Computed values

Within HSE06+D3(BJ), monoclinic HfSnO₄ (#12) is found to have a calculated band gap of 4.15 eV.

trigonal NaLiTiF₆ (#149) was studied in HSE, where its calculated band gap equals 7.13 eV.

Within MS1, tetragonal TaZnSi₂ (#123) (on the lattice of TaZnAl2) is found to have a calculated band gap of 0.00 eV.

Within WC, trigonal CaMg₂Al₆C₆ (#162) is found to have a calculated band gap of 1.54 eV.

Within HISS, cubic ScMoCr₄ (#216) is found to have a calculated band gap of 0.00 eV.

Within PBEsol+DMFT, Hf3TiCN3 (Pmmm) is found to have a calculated band gap of 0.00 eV.

Within LAK, orthorhombic CdPbGeO₄ (#26) (+0.8% biaxial strain in the (100) plane) is found to have a calculated band gap of 0.00 eV.

tetragonal NbPd₄ (#87) (-1.5% biaxial strain in the (001) plane, other dimensions held) was studied in r2SCAN-L, where its calculated band gap equals 0.00 eV.

Within HSE, Ga2Se2Te (Immm) (on the lattice of Sc2Se2Te) is found to have a calculated band gap of 0.00 eV.

AsNbO4 (I41/a) was studied in HSE, where its calculated band gap equals 2.69 eV.

La2AsSb (P4/mmm) was studied in GGA-PBEsol, where its calculated band gap equals 0.00 eV.

hexagonal Zr₃NbC₂N₂ (#187) was studied in HSE, where its calculated band gap equals 0.00 eV.

Within HISS, tetragonal Ba₄MgAl (#123) is found to have a calculated band gap of 0.00 eV.

monoclinic LuAlNb₂O₈ (#8) was studied in r²SCAN, where its calculated band gap equals 3.59 eV.

Within HISS, tetragonal CsCu₄S₃ (#123) is found to have a calculated band gap of 0.00 eV.

tetragonal AlPS₄ (aluminum thiophosphate) (#82) (+0.5% biaxial strain in the (001) plane) was studied in HSE, where its calculated band gap equals 3.57 eV.